Calculated properties

Q: What does RPBE-D3//r2SCAN+rVV10 give for Si2Cl6 adsorbed on GaN(0001) with NH2 on 3/4 of the top Ga atoms and NH3 on the remaining 1/4 (0.95 intact molecules per nm²) (remark: not checked against measurements; the slab has an unscreened polarization field; at best metastable, as a reacted form is lower in r2SCAN+rVV10)?
A: The adsorption energy (negative if bound) is -0.46 eV.

Q: What does rev-vdW-DF2 give for Al(dmap)(CH3)2 adsorbed on Al/Cu-terminated θ-CuAl2(101) (dmap: 1-dimethylamino-2-propoxide) (remark: this method missed its lab check)?
A: The adsorption energy E_ads (negative = bound) is -1.46 eV and the ΔE_f (vs. Al(s), CH4(g), H2O(g), NH3(g), H2(g)) is 2.75 eV.

Task: estimate the optB88-vdW//rev-vdW-DF2 result for Ti(C6H6)2(ads) on C54-TiSi2(111) (Si-term., 17.6 Ti/nm² preadsorbed) (1.82 nm² of surface per periodic cell) (remark: the same calculation in rev-vdW-DF2 missed its lab check on clean surfaces; it may split as it lands).
Answer: adsorption energy E_ads (negative = bound) -3.27 eV and ΔE_ads relative to the clean surface (positive = weaker adsorption) -2.11 eV

Task: estimate the HSE06-D3//r2SCAN+rVV10 result for aniline adsorbed on fluorinated monoclinic ZrO2(001), with 7.5 bridging F per nm² (coverage 0.93 per nm², intact) (remark: not checked against measurements).
Answer: adsorption energy (negative if bound) -1.60 eV